When monoclinic HfMnAu₆ in C2/m (+3.6% uniaxial strain parallel to [010]) is calculated with OFR2, the density of states N(E) averaged over approximately EF ± 0.2 eV is 0.399 states/eV per atom, the degree of spin polarisation around EF is -9.70 % and the maximum local spin moment is 4.111 μ_B.

We ran r2SCAN on tetragonal Hf₅Fe₄Cu in P4/mmm and found that its density of states N(E) averaged over approximately EF ± 0.2 eV is 0.334 states/eV per atom.

We ran WC on Zr3NbMg2C2 in P3m1 and found that its density of states N(E) averaged over approximately EF ± 0.2 eV is 0.888 states/eV per atom.

When cubic Zr₃TiN in Pm3̄m is calculated with N12, the density of states N(E) averaged over approximately EF ± 0.2 eV is 1.001 states/eV per atom.

When tetragonal Sc₅P₄S in I4/mmm (P = 9 GPa) is calculated with EV93, the density of states N(E) averaged over approximately EF ± 0.2 eV is 0.190 states/eV per atom.

When orthorhombic CoPdB₂ in Pmc2₁ is calculated with HSE06, the density of states N(E) averaged over approximately EF ± 0.2 eV is 0.358 states/eV per atom.

When orthorhombic Ce₂S₂Cl₅ in Cmmm is calculated with GAM, the density of states N(E) averaged over approximately EF ± 0.2 eV is 1.169 states/eV per atom and the maximum local spin moment is 0.000 μ_B.

We ran PBEsol on tetragonal TiNbCo₄Ag₂ in P4̄m2 and found that its density of states N(E) averaged over approximately EF ± 0.2 eV is 0.626 states/eV per atom, its degree of spin polarisation around EF is -58.75 % and its maximum local spin moment is 0.332 μ_B.

We ran PBEsol+SOC on hexagonal CaZnSi in P6̄m2 and found that its density of states N(E) averaged over approximately EF ± 0.2 eV is 0.428 states/eV per atom.

When orthorhombic Ni₃Co₃Ga₂ in Pmmm (+3.6% (001) biaxial strain) is calculated with LDA, the density of states N(E) averaged over approximately EF ± 0.2 eV is 1.170 states/eV per atom, the degree of spin polarisation around EF is -79.47 % and the maximum local spin moment is 1.466 μ_B.

When omega-phase Ti ([112̄0], [11̄00] shear strain component = +2.4%) is calculated with AM05, the density of states N(E) averaged over approximately EF ± 0.2 eV is 1.006 states/eV per atom and the Fermi velocity averaged over the Fermi surface is 2.159 10⁵ m/s.

We ran r2SCAN on monoclinic MgZn₂ in C2/c and found that its density of states N(E) averaged over approximately EF ± 0.2 eV is 0.245 states/eV per atom.